According to PBEsol ΔSCF on r2SCAN geometries, S on O's site next to a vacancy of O in monoclinic HfO2 (P21/c) (charge -2, on the O site with 3 Hf at 2.04 to 2.14 Å, atom: S with 4 Hf at 2.39 to 2.50 Å and 6 O at 2.54 to 3.04 Å, part of the defect) (remark: such values missed their lab check, which had only other elements) has a S 2p BE shift referenced to the sulfur-on-oxygen defect with charge 0 of -0.29 eV.

At the r2SCAN ΔSCF level, a hydrogen–molybdenum defect pair (H_i–Mo_W) in 2H-WS2 (2H polytype, at the measured lattice, charge -1, atom: S with 2 W at 2.39 to 2.41 Å and 1 Mo at 2.41 Å, 2.4 Å from the defect) (remark: such values missed their lab check, which had only other elements) shows a S 2p core-level shift relative to the perfect crystal of -0.62 eV, an initial-state term of ΔEB(S 2p) (defective minus perfect crystal) of -0.54 eV and a screening contribution to the S 2p binding-energy shift with respect to the pristine crystal of -0.08 eV.

At the r2SCAN ΔSCF level, a rhenium–phosphorus defect pair (Re_Mo–P_S) in 2H-MoS2 (2H polytype, at the measured lattice, charge 0, atom: S with 1 Re at 2.38 Å and 2 Mo at 2.40 to 2.41 Å, 2.4 Å from the defect) (remark: such values missed their lab check, which had only other elements) shows a S 2p core-level shift relative to the perfect crystal of 0.27 eV, an initial-state term of ΔEB(S 2p) (defective minus perfect crystal) of 0.27 eV and a screening contribution to the S 2p binding-energy shift with respect to the pristine crystal of 0.00 eV.

At the PBEsol ΔSCF on r2SCAN geometries level, a zinc–sulfur defect pair (Zn_Ga–S_As) in zinc-blende GaAs (charge 0, atom: S with 3 Ga at 2.44 Å and 1 Zn at 2.50 Å, part of the defect) (remark: such values missed their lab check, which had only other elements; one k-point can split like atoms by about 0.3 eV) shows a S 2p BE shift referenced to the sulfur-on-arsenic defect with charge +1 of -0.34 eV.

According to HSE06 ΔSCF on r2SCAN geometries, a sulfur–phosphorus defect pair (S_C–P_Si) in 4H-SiC (P6_3mc) (4H polytype, charge +1, on the Si site with 4 C at 1.88 to 1.89 Å and the C site with 4 Si at 1.88 to 1.90 Å, atom: S with 3 Si at 2.14 to 2.15 Å and 1 P at 2.63 Å, part of the defect) (remark: such values missed their lab check, which had only other elements) has a S 2p BE shift referenced to the sulfur-on-carbon defect with charge +2 of -1.28 eV.

At the PBEsol ΔSCF on r2SCAN geometries level, zinc-site titanium (Ti_Zn) in zinc-blende ZnS (F-43m) (charge +2, atom: S with 1 Ti at 2.29 Å and 3 Zn at 2.46 Å, 2.3 Å from the defect) (remark: such values missed their lab check, which had only other elements) shows a S 2p core-level shift relative to the perfect crystal of 0.99 eV.

At the r2SCAN ΔSCF level, a sulfur–gallium defect pair (S_N–Ga_Al) in wurtzite AlN (P6_3mc) (charge -1, atom: S with 3 Al at 2.21 to 2.24 Å and 1 Ga at 2.44 Å, part of the defect) (remark: such values missed their lab check, which had only other elements) shows a S 2p BE shift referenced to the sulfur-on-nitrogen defect with charge +1 of -1.22 eV, a S 2p initial-state CLS vs. S_N (q = +1) of -1.07 eV and a final-state contribution to the S 2p core-level shift relative to S on the N site in charge state +1 of -0.15 eV.